Formula  Space group  Functional  Remark  Result
monoclinic BaGa3SbO5  Cm, monoclinic  DFT (r2SCAN)  -  volume 18 Å3/atom
SrAg2F4  I4/mmm  r2SCAN+rVV10  -  volume 14 Å3/atom
rhombohedral Sn2V3S6  R-3, rhombohedral  DFT (r2SCAN)  -  shear modulus μ 34 GPa; modulus of elasticity 85 GPa
Ti7Mn8Ga  Pm-3m  DFT (r2SCAN)  -  ΔEf -0.2 eV per atom
tetragonal chromium(II) iodide (CrI2)  I41/amd, tetragonal  a study of an altermagnet's splitting in HSE06 (with r2SCAN+rVV10's k-mesh correction)  from a coarse k-mesh  HSE06-calculated average altermagnetic (AM) splitting of opposite-spin bands 0.028 eV
V3O7  C2/c  r2SCAN+U  the magnetic order is undecided  largest local moment 0.71 μ_B; μ0M 0.10 T; lowest energy among non-FM spin configurations, referenced to FM 0.0 meV per magnetic atom
orthorhombic BaSr5As3  Cmmm, orthorhombic  DFT (r2SCAN)  -  volume 43 Å3/atom
trigonal Na4Mn3SiO7  P3, trigonal  r2SCAN+U  -  largest local moment 3.92 μ_B; μ0M 0.00 T; lowest energy among non-FM spin configurations, referenced to FM -103 meV per magnetic atom
GaSiO2(BO3)  P21/c  DFT (r2SCAN)  -  volume 13 Å3/atom
tetragonal VPd6Sn  P4/mmm, tetragonal  DFT (r2SCAN)  -  volume 15 Å3/atom
tetragonal germanium disulfide (GeS2)  I-42d, tetragonal  r2SCAN+rVV10  -  net magnetization 0.0 Bohr magnetons per atom
B2 LaIn  -  DFT (r2SCAN)  -  shear modulus μ 22 GPa; modulus of elasticity 58 GPa